DFT results

When an In atom (neighbours O at 2.02, 2.11, 2.16 and 2.30 Å; H at 2.37 Å; nearest metal Zn at 2.80 Å; 2.32 Å from the defect) at an O vacancy holding one H (charge 0; as H on metal; the missing O was bonded to 3 In; nearest metals In at 2.2 Å, In at 2.3 Å, In at 2.4 Å, Zn at 3.2 Å and In at 3.7 Å) in a-InGaZnO<sub>4</sub> at a low density of 4.75 g/cm³ is calculated with LAK on r2SCAN geometries (remark: a learned potential made the glass; it may ionize in a larger cell; this form is never the stable one in HSE06), the s-orbital spin population in the atom's PAW sphere is 0.012 electrons, the p component of the local spin magnetization in the PAW sphere is 0.023 electrons and the l = 2 spin population in the atom's PAW augmentation sphere is 0.015 electrons.